Calculated properties

| compound | symmetry | system | theory | mean density of states in a window of roughly ±0.4 eV centred on EF [states/eV per atom] |
|---|---|---|---|---|
| CuPt2Ti2 | Fmm2, orthorhombic | - | SOGGA11 | 0.901 |
| Hf2NbSe3Te3 | P1 | - | r²SCAN | 0.415 |
| GaOSc3 | P6_3/mmc, hexagonal | Al_{Ga}, 1 in 6 | LDA | 0.808 |
| C3Ta4V2 | P3m1, trigonal | Vac_{C} (q = 0) (site 2 of 3), 36-atom cell | r²SCAN | 0.507 |